{"compound": "LaSi2 (lanthanum disilicide)", "space_group": "P4332, cubic", "system": "(100) surface plane", "method": "DFT (r2SCAN)", "work function [eV]": 3.41}
{"compound": "AuPd2Tl (111)", "space_group": "P4/mmm, tetragonal", "method": "DFT (r2SCAN)", "work function [eV]": 4.63}
{"compound": "Pt3W (112)", "space_group": "I4/mmm, tetragonal", "method": "DFT (r2SCAN)", "work function [eV]": 5.37}
{"compound": "Au2Cu6Pd4Y (010)", "space_group": "Cm, monoclinic", "method": "DFT (r2SCAN)", "work function [eV]": 4.42}
{"compound": "BeOsSi (100)", "space_group": "Pnma, orthorhombic", "method": "DFT (r2SCAN)", "work function [eV]": 4.70}
{"compound": "Ti2C (dititanium carbide)", "space_group": "P-3m1, trigonal", "system": "(01-11) surface plane", "method": "DFT (r2SCAN)", "work function [eV]": 3.96}
{"compound": "BaLaAu3", "space_group": "Cmcm", "system": "(010) surface", "method": "DFT (r2SCAN)", "work function [eV]": 3.82}
{"compound": "Au6Mo2N3Ti2 (0001)", "space_group": "R-3m, rhombohedral", "method": "DFT (r2SCAN)", "work function [eV]": 5.08}
{"compound": "NiRuSc2 (331)", "space_group": "Fm-3m, cubic", "method": "DFT (r2SCAN)", "work function [eV]": 3.70}
{"compound": "Ca3Sc8In3S16", "space_group": "R-3m", "system": "(0001) surface", "method": "r2SCAN+rVV10", "work function [eV]": 3.62}
{"compound": "AsCuTe (100)", "space_group": "Pnma, orthorhombic", "method": "DFT (r2SCAN)", "work function [eV]": 4.44}
{"compound": "CaScHf2ON3", "space_group": "P4/nmm", "system": "(001) surface", "method": "DFT (r2SCAN)", "work function [eV]": 3.10}
{"compound": "Au2K2Pd (010)", "space_group": "Cmce, orthorhombic", "method": "r2SCAN+rVV10", "work function [eV]": 2.00}
{"compound": "Mg3Si2Y4 (10-2)", "space_group": "P2/m, monoclinic", "method": "DFT (r2SCAN)", "work function [eV]": 3.04}
{"compound": "Al8Ni7Sr (0001)", "space_group": "P63/mmc, hexagonal", "system": "no spin", "method": "DFT (r2SCAN)", "work function [eV]": 2.31}
{"compound": "Fe3Pd8", "space_group": "C2/m", "system": "(112) surface", "method": "DFT (r2SCAN)", "work function [eV]": 4.65}